First-principles data

Fe2NiRu5 in I4/mmm was studied in DFT (r2SCAN), where its volume equals 12.3 Å³/atom.
RbGaGeBr$_{6}$ in P312 (keeping the RbScGeBr$_{6}$ lattice) was studied in hybrid DFT (HSE06), where its computed smallest direct gap equals 3.191 eV.
Zr2TiC3 in Immm was studied in DFT (r2SCAN), where its density of states within about 0.2 eV of the Fermi level equals 0.134 states/eV per atom, its Drude plasma energy (mean over directions) equals 3.315 eV and its resistivity times mean free path, ρλ (mean over directions) equals 29.72 10⁻¹⁶ Ω m².
Within PBEsol+SOC, ordered Sr$_{0.5}$Ca$_{1.5}$Ga in P4mm (remark: doubtful) is found to have a density of states within about 0.2 eV of the Fermi level of 0.747 states/eV per atom.
Within hybrid DFT (HSE06), CuBO$_{2}$ in I-42d is found to have a volume of 8.0 Å³/atom.
ordered Cs$_{0.75}$Rb$_{0.25}$Br in Cmmm (+3% [001] uniaxial strain) was studied in DFT (r2SCAN), where its energy relative to the unstrained cell equals 1.312 meV/atom and its uniaxial stress, positive in tension equals 0.304 GPa.
Y10CuAu in I4/mmm was studied in hybrid DFT (HSE06), where its volume equals 30.3 Å³/atom.
Ti$_{3}$SnO$_{8}$ in C222 was studied in DFT (r2SCAN), where its volume equals 12.1 Å³/atom.
Within PET-OMat-S (machine-learned potential), HfTi$_{2}$Li$_{3}$ in P4/mmm (remark: without LO-TO splitting) is found to have a highest zone-center phonon frequency of 416 cm-1.
Within DFT (r2SCAN), Rb$_{2}$SCl$_{4}$I$_{2}$ in I4/mmm is found to have a formation energy of -1.09 eV/atom.
Within DFT (PBEsol), TlVF$_{6}$ in R-3m (keeping the TlTaF$_{6}$ lattice) (remark: without LO-TO splitting) is found to have a highest zone-center phonon frequency of 643 cm-1.
Within PET-OMat-S (machine-learned potential), NdCuP2 in I-4m2 is found to have a volume of 18.8 Å³/atom.